At the r²SCAN+rVV10 level, Ba₂AuAs₃ [Fmmm] shows a plasma frequency of 2.37 eV, a rms Fermi velocity of 4.33 ×10⁵ m/s, a resistivity times mean free path of 40.7 ×10⁻¹⁶ Ω m², a lowest plasma frequency of 1.46 eV, a highest plasma frequency of 2.83 eV and a resistivity times mean free path along best axis of 30.7 ×10⁻¹⁶ Ω m².